Calculated properties

RPBE gives hexagonal titanium diboride (P6/mmm) (AlB2-type structure, in shear on (0001) along [2-1-10], other stresses relaxed) a Cauchy shear stress at 1.4% shear strain of 3.45 GPa, a Cauchy shear stress at 3.5% shear strain of 8.56 GPa, a Cauchy shear stress at 7% shear strain of 16.7 GPa, a Cauchy shear stress at 10.5% shear strain of 24.1 GPa, a Cauchy shear stress at 14% shear strain of 30.4 GPa and a Cauchy shear stress at 17.5% shear strain of 35.4 GPa.

r2SCAN predicts that cubic gallium nitride (F4̄3m) (in shear on (111) along [11-2], other stresses relaxed) has a Cauchy shear stress at 42% shear strain of 17.2 GPa, a Cauchy shear stress at 45.5% shear strain of 17.8 GPa, a Cauchy shear stress at 49% shear strain of 17.8 GPa and a Cauchy shear stress at 52.5% shear strain of 16.7 GPa.

PBEsol gives cubic cobalt monosilicide (P2₁3) (B20 structure, in shear on (001) along [100], other stresses relaxed) a Cauchy shear stress at 1.4% shear strain of 1.82 GPa, a Cauchy shear stress at 3.5% shear strain of 4.53 GPa, a Cauchy shear stress at 7% shear strain of 8.85 GPa, a Cauchy shear stress at 10.5% shear strain of 12.8 GPa, a Cauchy shear stress at 14% shear strain of 16.0 GPa and a Cauchy shear stress at 17.5% shear strain of 17.8 GPa.

RPBE predicts that hexagonal rhenium (P6₃/mmc) (in shear on (10-10) along [-12-10], other stresses relaxed) (remark: in r2SCAN the structure is unstable, or nearly so, even before it's strained) has a Cauchy shear stress at 1.4% shear strain of 2.30 GPa, a Cauchy shear stress at 3.5% shear strain of 5.68 GPa, a Cauchy shear stress at 7% shear strain of 10.2 GPa, a Cauchy shear stress at 10.5% shear strain of 12.4 GPa, a Cauchy shear stress at 14% shear strain of 14.2 GPa and a Cauchy shear stress at 17.5% shear strain of 14.6 GPa.

PBEsol gives hexagonal pentatitanium trisilicide (P6₃/mcm) (Mn5Si3-type structure, in shear on (01-10) along [0001], other stresses relaxed) a Cauchy shear stress at 1.4% shear strain of 1.40 GPa, a Cauchy shear stress at 3.5% shear strain of 3.47 GPa, a Cauchy shear stress at 7% shear strain of 6.79 GPa, a Cauchy shear stress at 10.5% shear strain of 9.91 GPa, a Cauchy shear stress at 14% shear strain of 12.9 GPa and a Cauchy shear stress at 17.5% shear strain of 15.5 GPa.

PBEsol gives hexagonal tantalum nitride (P6̄2m) (ε-phase structure, in shear on (01-10) along [0001], other stresses relaxed) (remark: past the first instability in r2SCAN) a Cauchy shear stress at 21% shear strain of 30.9 GPa, a Cauchy shear stress at 24.5% shear strain of 31.6 GPa and a Cauchy shear stress at 28% shear strain of 31.0 GPa.

RPBE predicts that orthorhombic palladium monosilicide (Pnma) (MnP-type structure, axes b < a < c, in shear on (010) along [100], other stresses relaxed) has a Cauchy shear stress at 19.2% shear strain of 7.78 GPa, a Cauchy shear stress at 21% shear strain of 7.75 GPa and a Cauchy shear stress at 24.5% shear strain of 7.58 GPa.

r2SCAN predicts that hexagonal tantalum disilicide (P6₂22) (C40 structure, in shear on (11-20) along [0001], other stresses relaxed) has a Cauchy shear stress at 19.2% shear strain of 23.4 GPa, a Cauchy shear stress at 20.2% shear strain of 23.3 GPa, a Cauchy shear stress at 20.6% shear strain of 23.4 GPa, a Cauchy shear stress at 21% shear strain of 23.1 GPa, a Cauchy shear stress at 21.4% shear strain of 22.5 GPa and a Cauchy shear stress at 21.9% shear strain of 20.5 GPa.

RPBE gives cubic platinum dialuminide (Fm3̄m) (fluorite-type structure, in shear on (001) along [110], other stresses relaxed) (remark: past the first instability in r2SCAN) a Cauchy shear stress at 10.5% shear strain of 4.36 GPa, a Cauchy shear stress at 14% shear strain of 5.56 GPa, a Cauchy shear stress at 17.5% shear strain of 6.43 GPa, a Cauchy shear stress at 21% shear strain of 6.90 GPa, a Cauchy shear stress at 24.5% shear strain of 7.61 GPa and a Cauchy shear stress at 28% shear strain of 8.34 GPa.

r2SCAN predicts that Ta (Im-3m) (in shear on (123) along [-1-11], other stresses relaxed) (remark: past the first instability in r2SCAN) has a Cauchy shear stress at 17.5% shear strain of 6.23 GPa, a Cauchy shear stress at 19.8% shear strain of 6.34 GPa, a Cauchy shear stress at 21% shear strain of 6.32 GPa, a Cauchy shear stress at 22.8% shear strain of 6.13 GPa and a Cauchy shear stress at 24.5% shear strain of 5.68 GPa.

RPBE gives hexagonal niobium disilicide (P6₂22) (C40 structure, in shear on (0001) along [01-10], other stresses relaxed) a Cauchy shear stress at 1.4% shear strain of 1.83 GPa, a Cauchy shear stress at 3.5% shear strain of 4.55 GPa, a Cauchy shear stress at 7% shear strain of 8.96 GPa, a Cauchy shear stress at 10.5% shear strain of 13.1 GPa, a Cauchy shear stress at 14% shear strain of 16.6 GPa and a Cauchy shear stress at 17.5% shear strain of 19.3 GPa.

PBEsol gives cubic purple plague (Fm3̄m) (fluorite-type structure, in shear on (111) along [11-2], other stresses relaxed) a Cauchy shear stress at 1.4% shear strain of 0.46 GPa, a Cauchy shear stress at 3.5% shear strain of 1.22 GPa, a Cauchy shear stress at 7% shear strain of 2.63 GPa, a Cauchy shear stress at 10.5% shear strain of 4.17 GPa, a Cauchy shear stress at 14% shear strain of 5.77 GPa and a Cauchy shear stress at 17.5% shear strain of 7.52 GPa.

r2SCAN gives an ordered alloy with Si on 1 of 8 P sites in InP (F-43m) (neutral In8P7Si cell of symmetry F-43m, in shear on (111) along [11-2], other stresses relaxed) a Cauchy shear stress at 21% shear strain of 3.29 GPa, a Cauchy shear stress at 24.5% shear strain of 3.64 GPa, a Cauchy shear stress at 28% shear strain of 3.93 GPa, a Cauchy shear stress at 31.5% shear strain of 4.17 GPa, a Cauchy shear stress at 35% shear strain of 4.35 GPa and a Cauchy shear stress at 38.5% shear strain of 4.45 GPa.

PBEsol predicts that hexagonal cobalt (P6₃/mmc) (in shear on (0001) along [2-1-10], other stresses relaxed) has a Cauchy shear stress at 1.4% shear strain of 1.58 GPa, a Cauchy shear stress at 3.5% shear strain of 3.87 GPa, a Cauchy shear stress at 7% shear strain of 7.15 GPa and a Cauchy shear stress at 10.5% shear strain of 9.41 GPa.

PBEsol gives rhombohedral gallium oxide (R3̄c) (corundum-type structure, in shear on (0001) along [1-100], other stresses relaxed) a Cauchy shear stress at 21% shear strain of 9.54 GPa, a Cauchy shear stress at 24.5% shear strain of 9.42 GPa and a Cauchy shear stress at 28% shear strain of 9.14 GPa.

r2SCAN predicts that cubic silicon carbide (F4̄3m) (in shear on (001) along [110], other stresses relaxed) has a Cauchy shear stress at 1.4% shear strain of 3.68 GPa, a Cauchy shear stress at 3.5% shear strain of 9.16 GPa, a Cauchy shear stress at 7% shear strain of 18.0 GPa, a Cauchy shear stress at 10.5% shear strain of 26.4 GPa, a Cauchy shear stress at 14% shear strain of 34.0 GPa and a Cauchy shear stress at 17.5% shear strain of 40.7 GPa.